Calculated properties

*CH₂NC + *O → *CHNC + *OH on Ni(111) / harmonic transition-state theory on rev-vdW-DF2 (remark: this method missed its lab check on barriers) / log10 of the forward rate constant in s⁻¹ (200 °C, per site at unit coverages): -2.2 / log10 of the forward rate constant in s⁻¹ (300 °C, per site at unit coverages): 0.3 / log10 of the forward rate constant in s⁻¹ (400 °C, per site at unit coverages): 2.1 / log10 of the backward rate constant in s⁻¹ (300 °C, per site at unit coverages): 4.0
polar orthorhombic (Pca21) ZrO2 with Gd on 6.25% of the cation sites, Ga on 6.25% of the cation sites and compensating vacancies on 3.12% of the O sites, stress-free, one quasi-random Zr28Gd2Ga2O62 cell / r²SCAN+rVV10 / volume per cation site: 34.22 Å³ / mean polar displacement of the anions from their fluorite sites: 0.241 Å
first transition state in the aqueous cleavage of the Si-N bond of SiF3-N(SiH3)2 (a cluster model of silicon nitride) by HF2⁻ with NH4⁺, 3 further explicit waters, etchant at 1 mol/L, its parts already together, associative path; at this point: Si-F forms / ωB97M-V/SMD//B3LYP-D4 / Si-N Wiberg bond order (bond to the leaving group): 0.81 / intrinsic atomic orbital charge on the central Si: 2.03 e / intrinsic atomic orbital charge on the leaving N: -1.35 e / Si-F Wiberg bond order (forming bond): 0.13
the reaction SiFI2* → SiI2* + F* on Si-terminated C49-TiSi2(021) (axes a < c < b) / RPBE//rev-vdW-DF2 (remark: the surface itself rearranges; only an estimate, as no saddle converged) / activation barrier from the adsorbed reactant: 0.88 eV
reaction Ru(PhEt)* + O* → Ru* + cyclo[C(CH2CH3)CH(O)CHCHCHCH]* on Ru(10-15), PhEt: ethylbenzene / optB88-vdW//rev-vdW-DF2 (remark: the same calculation in rev-vdW-DF2 missed its lab check; the barrier may be too low, as DFT didn't follow the whole path; a much lower path may exist; only an estimate, as no saddle converged) / activation barrier from the separately adsorbed reactants: 2.88 eV
cyclo[C(CHCH₃)CHCHCHCH](ads) on NiAl(110), Al/Ni-terminated / optB88-vdW//rev-vdW-DF2 (remark: the same calculation in rev-vdW-DF2 missed its lab check) / adsorption energy (negative if bound): -1.26 eV / formation energy (against CH4(g) and H2(g)): 6.96 eV
wurtzite GaN, substitutional iron impurity at the gallium site, charge q = -1, electron spin 2, symmetry ≈ Cs / r²SCAN on HSE06 geometries / net spin on all the Fe atoms: 3.54 electrons / net spin on all the Ga atoms: 0.09 electrons / net spin on all the N atoms: 0.37 electrons
wurtzite AlN in P6₃mc, substitutional chlorine impurity at the nitrogen site, charge -1, spin 1/2, about Cs symmetry, nucleus: Al with 4 N at 1.92 to 2.03 Å, 2.69 Å from the atom with the most spin / HSE06 / net spin on the atom (in its Voronoi cell): -0.008 electrons / net s spin on the atom (in its PAW sphere): -0.003 electrons / net p spin on the atom (in its PAW sphere): -0.007 electrons
reaction Ti(N(CH3)2)3Cp(g) + 1/2 [AlCl3]2(g) + 7/2 H2(g) → TiAl(s) + CpH(g) + 3 HN(CH3)2(g) + 3 HCl(g) / RPBE//rev-vdW-DF2 (remark: this method missed its lab check, putting depositions too far uphill) / electronic reaction energy: 3.80 eV / reaction free energy with each gas at 1 bar (200 °C): 2.33 eV / reaction free energy with each gas at 1 bar (300 °C): 1.97 eV / reaction free energy with each gas at 1 bar (400 °C): 1.62 eV
zinc-blende AlSb, substitutional germanium impurity at the aluminum site / HSE06 / distance from the Ge atom to its nearest neighbour, Sb (charge 0): 2.72 Å / displacement of the Ge atom from the lattice site (charge 0): 0.05 Å / distance from the Ge atom to its nearest neighbour, Sb (charge -1): 2.70 Å / displacement of the Ge atom from the lattice site (charge -1): 1.73 Å
monoclinic ordered Hf₀.₅Zr₀.₅O₂ in Pc, substitutional carbon impurity at the oxygen site neighboring an oxygen vacancy defect, polar orthorhombic phase, Hf and Zr in alternate (001) planes, charge +1, spin 1/2, on the O site with 2 Hf and 2 Zr at a mean 2.19 Å and the O site with 2 Hf and 2 Zr at a mean 2.19 Å, about C1 symmetry, nucleus: O with 2 Hf at 2.06 to 2.12 Å and 1 Zr at 2.11 Å, 2.83 Å from the atom with the most spin / r²SCAN on HSE06 geometries (remark: this charge is never the stable one) / quadrupole coupling eQVzz/h of ¹⁷O: 1.28 MHz / net spin on the atom (in its Voronoi cell): 0.028 electrons
reaction NiCp2(g) + 3 SiH2I2(g) → NiSi2(s) + 2 CpH(g) + SiI2(g) + 4 HI(g) / RPBE//rev-vdW-DF2 (remark: this method missed its lab check, putting depositions too far uphill) / electronic reaction energy: 1.74 eV / reaction free energy with each gas at 1 bar (200 °C): -0.19 eV / reaction free energy with each gas at 1 bar (300 °C): -0.57 eV / reaction free energy with each gas at 1 bar (400 °C): -0.95 eV
cubic BN in F-43m, copper at an interstitial site, defect charge -1, carrier-phonon scattering not included / HSE06 (partly with r²SCAN force constants) + T-matrix and Boltzmann transport (remark: the same calculation in r2SCAN missed its lab check on dopants that give free carriers; the defect's scattering is probably a little low; from a small supercell, whose images affect the defect strongly) / threshold defect concentration (lowering the lattice thermal conductivity at 300 K by 10%): 1.6e+18 cm⁻³ / threshold defect concentration (lowering the lattice thermal conductivity at 300 K by 50%): 2.8e+19 cm⁻³
aqueous conversion of [Fe(HCO3)(OH)(H2O)4]⁺ (octahedral, sextet, ligand bound by 1 O, protonated at O) to [Fe(HCO3)(OH)(H2O)3]⁺ (octahedral, sextet, ligand bound by 2 O, protonated at O), balanced by liquid water; ligand, in any protonation state: carbonate / r²SCAN-D4/SMD//B3LYP-D4 with no outer waters (remark: not checked against measurements) / standard Gibbs energy change at 25 °C: 6.9 kJ/mol
C-substituted GaAs (F-43m, 1.56% C occupancy on the As site, 3.4×10²⁰ cm⁻³), neutral dopants in a periodic supercell, undoped r2SCAN lattice parameters / r²SCAN (remark: not checked against measurements) / theoretical change in the band gap from the dopants' lattice strain alone: 0.075 eV
diamond cubic Si in Fd-3m, interstitial Ru, charge +1, spin 1/2, about D2d symmetry, nucleus: Ru with 10 Si at 2.44 to 2.77 Å, part of the defect and with the most spin / HSE06 / net spin on the atom (in its Voronoi cell): 0.600 electrons / net s spin on the atom (in its PAW sphere): 0.002 electrons / net d spin on the atom (in its PAW sphere): 0.566 electrons